First-principles data

C9H14BrNO [Cc] / HSE06 hybrid DFT / calculated band gap 4.6 eV
C18H14Cl2N2Zn [P-1] / HSE06 hybrid DFT / calculated band gap 3.7 eV
NaTl2AgF8 [I-4m2] / r2SCAN meta-GGA / calculated band gap 0.0 eV
Rb2Na2BaSb2 [R-3m] / HSE06 hybrid DFT / calculated band gap 1.3 eV
Ti5P2Te4 [R-3m] / HSE06 hybrid DFT / calculated band gap 0.0 eV
SrRh6Sb4 [P-6m2] / r2SCAN meta-GGA / calculated band gap 0.0 eV
Ga2SiTe [I-42d] / HSE06 hybrid DFT / calculated band gap 1.4 eV
KNdSiS4 [P21] / HSE06 hybrid DFT (remark: 4f levels left out) / calculated band gap 3.6 eV
Ba4Nb2TeO12 [R3m] / GW (G0W0@r2SCAN) / calculated band gap 5.0 eV
SnSO4 [Pnma] / HSE06 hybrid DFT / calculated band gap 5.3 eV
C6H6N4O8 [P-1] / HSE06 hybrid DFT / calculated band gap 4.5 eV
YCr(PO4)2 [P-3m1] / HSE06 hybrid DFT / calculated band gap 5.2 eV